| crystal | space group | system | method | remark | surface formation energy [J m⁻²] |
|---|---|---|---|---|---|
| GaNi2Ho6 (110) | Immm | spin-unpolarized | r2SCAN | - | 1.18 |
| SnPb3Te4 (001) | P4/mmm | - | r2SCAN+rVV10 | - | 0.35 |
| Mn2Fe | I4/mmm | (101) surface | r2SCAN | - | 1.98 |
| C4P2F12 (010) | P-1 | - | r2SCAN+rVV10 | - | 0.09 |
| InAc2Te (110) | P4/mmm | - | r2SCAN | - | 0.52 |
| HfTl2Se3 (10-1) | P21/m | - | r2SCAN+rVV10 | - | 0.26 |
| CdRbBr3 (110) | Pnma | - | r2SCAN+rVV10 | - | 0.28 |
| Sn2Ni2TiSc (10-14) | R3m | spin-unpolarized | r2SCAN | - | 1.63 |
| OsTa5 (101) | C2/m | - | r2SCAN | - | 2.80 |
| FeY2SbO7 (011) | Imma | - | r2SCAN | may be polar | 1.20 |
| Zr6GaN3 (10-1) | P21/m | - | LDA | - | 1.99 |
| LuSr11Ba24O36 (100) | Pmmm | - | r2SCAN | - | 0.44 |